Simulation summary

VV⁰ defect with three cap-site Sn atoms in cubic SiC strained by (+2%, +2%, +2%); VASP (PBE, k-mesh); zero-phonon line: 0.8183 eV; Huang-Rhys factor S: 0.922; Stark dipole along z: -2.52 D
hBN containing the substitutional defects C_B at (0,0), C_N at (1,1), O_N at (2,0) and Be_B at (2,1); our DFT code (HSE06); zero-phonon line: 1.886 eV; Huang-Rhys factor S: 3.61; Stark dipole: 15.7 D; triplet above the ground state: 1.27 eV
3C-SiC:NV⁻ (cap Ge/Ge/Ge, strain ε = (−2%, −2%, +0.5%)); ΔSCF r²SCAN; zero-phonon line: 1.115 eV